Calculations on HfCu2In(110) (Fm-3m) (t_film = 6.7 Å) with WC (remark: doubtful: it includes the strain energy of another functional's geometry) yield a surface formation energy of 1.8 J/m². With PET-OMAD-S (machine-learned potential), we obtain for the (100) surface of BaPtAuBi2 (P21/m) (10.0 Å film) a surface formation energy of 0.5 J/m². With HSE06, we obtain for the (11-20) surface of ScPt4Al3 (R-3m) (10.7 Å film) (remark: doubtful: it includes the strain energy of another functional's geometry) a surface formation energy of 1.6 J/m². Calculations on the (100) surface of La2Cu2Ga (Immm) (8.6 Å film) with HSE06 (remark: doubtful: it includes the strain energy of another functional's geometry) yield a surface formation energy of 1.0 J/m². Calculations on the (110) surface of WCr (Pm-3m) (10.6 Å film) with r2SCAN yield a surface formation energy of 3.5 J/m². With PBEsol, we obtain for RhZn2Ga(0001) (P6_3/mmc) (t_film = 4.0 Å) a surface formation energy of 1.3 J/m². With r2SCAN, we obtain for the (110) surface of MgGeN2 (I-42d) (6.6 Å film) a surface formation energy of 1.9 J/m². With r2SCAN+SOC, we obtain for the (100) surface of YAuCuSi2 (I-4m2) (12.1 Å film) (remark: doubtful: it includes the strain energy of another functional's geometry) a surface formation energy of 1.5 J/m². Calculations on CaRuRhC2(100) (I-4m2) (t_film = 14.8 Å) with PBEsol yield a surface formation energy of 1.6 J/m². Calculations on the (110) surface of MnFeAl2 (Fm-3m) (8.2 Å film) with optPBE-vdW yield a surface formation energy of 1.7 J/m². Calculations on Mg2ZnO3(010) (Ama2) (t_film = 11.9 Å) with MS1 (remark: doubtful: it includes the strain energy of another functional's geometry) yield a surface formation energy of 0.8 J/m². Calculations on Ti2GaC(11-20) (R-3m) (t_film = 4.6 Å) with HSE06 (remark: doubtful: it includes the strain energy of another functional's geometry) yield a surface formation energy of 2.7 J/m². With r2SCAN+SOC, we obtain for Mg3Y3Ir2Au(10-10) (P-62m) (t_film = 6.4 Å) (remark: doubtful: it includes the strain energy of another functional's geometry) a surface formation energy of 1.3 J/m². With HSE06, we obtain for the (110) surface of MgYPdAg (F-43m) (16.8 Å film) (remark: doubtful: it includes the strain energy of another functional's geometry) a surface formation energy of 0.9 J/m². Calculations on SrCa3Rh(001) (P-1) (t_film = 21.1 Å) with PBEsol yield a surface formation energy of 0.5 J/m². With PBEsol, we obtain for Sr3CoC3N3(0001) (P6_3/m) (t_film = 5.3 Å) a surface formation energy of 0.6 J/m².